Simulation summary

A surface Hf atom (bonded to 6 O, and to F of the adsorbate; 1.8 Å below the adsorbate-free surface's top heavy atom; one of 2 alike) beside reacted XeF2 (split into Xe (with no bond to the surface) and 2 × F (on Hf)) on (-111)-oriented monoclinic HfO2 with a hydroxylated surface holding 2.3 terminal OH, 2.3 bridged OH and 2.3 H2O per square nanometre (areal coverage of 0.76 per square nanometer) was studied in r²SCAN+rVV10 (remark: other products may be lower), where its d_min(Hf–O) equals 2.11 Å, its largest bonded Hf–O distance equals 2.22 Å and its interatomic distance of the Hf-F bond (substrate to adsorbate) equals 2.01 Å.